Calculated properties

Compound	Space group	System	Functional	Remark	Result
SrFeO6I	P312	(11-20) surface, 10.4 Å film	BLYP	not the ground state	ionization energy 5.36 eV
rhombohedral Ge4 Ti6 Zr1	R-3m	(0001) surface, 7.0 Å film	PET-OMat-S (machine-learned potential)	-	surface energy 1.68 J/m2
monoclinic As1 Ga1 In1 P1	P2	neutral In-on-As antisite (site 2 of 2), 24-atom cell, from the pure elements	HSE06	doubtful: it includes the strain energy of another functional's geometry	formation energy 2.67 eV
tetragonal Nb5 Ta1 W2	I4/mmm	(100) surface, 4.6 Å film	r2SCAN	-	surface energy 2.60 J/m2